| Compound | Space group | Functional | Result |
|---|---|---|---|
| Na3PaV2Te6 | C2/m, no. 12 | r²SCAN+rVV10 | electron effective mass for density of states calculations 16 mₑ; effective density of states in the conduction band at room temperature 1.5e+21 per cm³; separation between the lowest conduction band and the next one of the same spin 0.18 eV; E_CBM(opposite spin) − E_CBM 0.30 eV; mh* 10 mₑ; density of states effective mass of holes 8.8 mₑ |
| KHg2AlSe4 | I222, no. 23 | r²SCAN+rVV10 | electron effective mass for density of states calculations 0.25 mₑ; effective density of states in the conduction band at room temperature 3.1e+18 per cm³; energy separation between the two lowest conduction bands 2.81 eV; mh* 1.3 mₑ; density of states effective mass of holes 1.2 mₑ; NV (300 K) 3.4e+19 per cm³ |
| Cs5OsO6 | C2/m, no. 12 | r²SCAN | electron effective mass for density of states calculations 3.9 mₑ; effective density of states in the conduction band at room temperature 1.9e+20 per cm³; separation between the lowest conduction band and the next one of the same spin 0.01 eV; mh* 18 mₑ; density of states effective mass of holes 12 mₑ; NV (300 K) 1e+21 per cm³ |
| SrZrN2 | R-3m, no. 166 | r²SCAN | electron effective mass for density of states calculations 0.79 mₑ; effective density of states in the conduction band at room temperature 1.8e+19 per cm³; energy separation between the two lowest conduction bands 4.24 eV; mh* 0.55 mₑ; density of states effective mass of holes 0.96 mₑ; NV (300 K) 2.4e+19 per cm³ |